PbNa2GeCl6 (R3) | r2SCAN+rVV10 | CBM effective mass 1.20 mₑ